DFT results

RPBE predicts that migration of Ta atoms along the symmetric Σ7 [-111] tilt grain boundary on the (321) plane in fcc Rh (remark: the same calculation in r2SCAN missed its lab check) has an energy barrier for migration along [-111] of the pair formed by Ta on a Rh site and a Rh vacancy of 0.88 eV and an energy barrier for migration along [1-45] of the pair formed by Ta on a Rh site and a Rh vacancy of 0.99 eV.